## Al6P3As2Sb (No. 25)
PBEsol results
remark: doubtful
hole mass (harmonic mean over directions): 0.373 m_e

## AuAgY2Ba2Se2Te4 (No. 38)
r2SCAN+D3(BJ)-ATM results
hole mass (harmonic mean over directions): 0.338 m_e

## Sr2Ba4Te5S (No. 8)
r²SCAN results
hole mass (harmonic mean over directions): 0.455 m_e
energy of mixing from Ba2SrS3 and Ba2SrTe3 in the P-3m1 structure: 26.08 meV/atom

## Sc3BrCl2I6 (No. 8)
HSE06+D3(BJ) results
remark: doubtful
hole mass (harmonic mean over directions): 1.730 m_e

## GaBP2 (No. 160)
PBEsol results
hole mass (harmonic mean over directions): 0.260 m_e
shear modulus (Hill average): 80.82 GPa
Young's modulus (Hill average): 195.2 GPa
elastic constant C11: 212.7 GPa
elastic constant C12: 51.56 GPa

## Zn6SSe2Te3 (No. 156)
WC results
hole mass (harmonic mean over directions): 0.253 m_e

## ScLiC (No. 216)
TASK results
hole mass (harmonic mean over directions): 1.058 m_e

## ordered AlP0.5As0.25Sb0.25 (No. 82)
PBEsol results
hole mass (harmonic mean over directions): 0.275 m_e
shear modulus (Hill average): 39.12 GPa
Young's modulus (Hill average): 99.64 GPa
elastic constant C11: 109.3 GPa
elastic constant C12: 55.18 GPa
elastic constant C13: 55.87 GPa

## HfSiC2 (No. 8)
r²SCAN results
remark: doubtful
hole mass (harmonic mean over directions): 1.346 m_e

## ZrMgSe2 (No. 194)
revTPSS results
hole mass (harmonic mean over directions): 0.381 m_e

## Sr3STe2 (I4/mmm)
rev-vdW-DF2 results
hole mass (harmonic mean over directions): 0.352 m_e

## YSi2NbO8 (No. 82)
r²SCAN results
hole mass (harmonic mean over directions): 1.589 m_e

## In2BaO4 (No. 141)
EV93 results
remark: doubtful
hole mass (harmonic mean over directions): 4.858 m_e

## TlHCl2 (No. 166)
mBJ results
hole mass (harmonic mean over directions): 3.594 m_e

## ordered In0.4Ga0.6N (No. 44)
PBEsol results
hole mass (harmonic mean over directions): 0.909 m_e
shear modulus (Hill average): 79.02 GPa
Young's modulus (Hill average): 203.8 GPa
Poisson's ratio (Hill average): 0.290
Vickers hardness (empirical estimate): 11.93 GPa

## GeBi2STe3 (No. 160)
r²SCAN results
hole mass (harmonic mean over directions): 0.173 m_e

## Pt3K2Se4 (No. 69)
rSCAN results
hole mass (harmonic mean over directions): 0.691 m_e

## CdBaH2O2At2 (No. 8)
PBEsol results
hole mass (harmonic mean over directions): 1.069 m_e
shear modulus (Hill average): 6.68 GPa
Young's modulus (Hill average): 18.12 GPa
Poisson's ratio (Hill average): 0.357
longitudinal speed of sound in a polycrystal: 2.239 km/s

## ScNa2SbTe4 (No. 10)
PBEsol results
hole mass (harmonic mean over directions): 0.254 m_e
shear modulus (Hill average): 19.26 GPa
Young's modulus (Hill average): 48.33 GPa
Poisson's ratio (Hill average): 0.255
longitudinal speed of sound in a polycrystal: 3.396 km/s

## ZrRb2ClI3Br2 (No. 8)
r2SCAN+rVV10+SOC results
hole mass (harmonic mean over directions): 0.900 m_e

## ordered Cs1.5K0.5LiP (No. 6)
r²SCAN results
remark: doubtful
hole mass (harmonic mean over directions): 1.966 m_e

## K2SnCl6 (P-3m1)
r2SCAN+rVV10 results
remark: doubtful
hole mass (harmonic mean over directions): 1.456 m_e

## TaGaO4 (No. 65)
r²SCAN results
hole mass (harmonic mean over directions): 1.745 m_e

## ordered In0.5Ga2.5BN4 (No. 160)
PBEsol results
hole mass (harmonic mean over directions): 0.640 m_e

## Ca2ScTaO6 (P4/mmm)
TASK results
remark: doubtful
hole mass (harmonic mean over directions): 0.720 m_e

## ZrSnPtS6 (P3m1)
GLLB-SC results
hole mass (harmonic mean over directions): 1.688 m_e

## ordered Ba0.25Sr0.75IBr (No. 6)
rev-vdW-DF2 results
hole mass (harmonic mean over directions): 0.869 m_e

## BiFeB2O6 (R-3)
PBEsol+U results
remark: not the ground state
hole mass (harmonic mean over directions): 1.482 m_e
largest spin moment on one atom: 4.335 μB

## ordered Rb0.6Li0.4I (No. 71)
r2SCAN+D3(BJ) results
hole mass (harmonic mean over directions): 0.971 m_e

## ordered NaBa0.75Sr0.25As (No. 215)
PBEsol results
hole mass (harmonic mean over directions): 1.061 m_e
shear modulus (Hill average): 12.38 GPa
Young's modulus (Hill average): 32.49 GPa
highest zone-centre vibration of the computed cell: 169.1 cm⁻¹
energy of mixing from NaSrAs and NaBaAs in the F-43m structure: 3.753 meV/atom
Poisson's ratio (Hill average): 0.312

## Ag2KAsCl6 (No. 148)
r²SCAN results
remark: doubtful
hole mass (harmonic mean over directions): 2.775 m_e

## In2ZnSeS3 (No. 8)
r2SCAN+D3(BJ)-ATM results
hole mass (harmonic mean over directions): 0.459 m_e